Task: estimate the r2SCAN+U result for O11 Sr1 V6 (Cmcm).
Answer: nearest neighbours (V–O) 1.75 Å and nearest neighbours (Sr–O) 2.71 Å

In experiments on NiSe2 (Pa-3), the Debye temperature is 297 K (calorimetric, near 0 K, from T^3 law).
Q: What does r2SCAN give for cubic NiSe2?
A: The highest phonon frequency is 266 cm-1, the mean phonon frequency is 162 cm-1, the Debye temperature of the mean phonon frequency is 310 K, the widest phonon gap is 40 cm-1, the zero point energy is 30.1 meV/atom and the isochoric specific heat at 298 K is 0.327 J/(g K).